DFT results

Crystal	Case	Functional	Remark	Mean initial-state O 1s binding-energy shift (relative to the same atoms without the defect) [eV]
amorphous InGaZnO4 (cooled at 270 K/ps)	21 O atoms (those within 4 Å of the defect) at an O vacancy holding one H (charge +1; as H on metal; the missing O was bonded to 1 In and 2 Zn; nearest metals Zn at 1.8 Å, In at 2.2 Å, Zn at 2.3 Å, In at 2.8 Å and Ga at 3.1 Å)	r2SCAN meta-GGA	not checked against measurements; a learned potential made the glass; includes a lasting rearrangement of the glass; without the cell's charged background, about 0.2 eV higher per unit of positive charge	0.10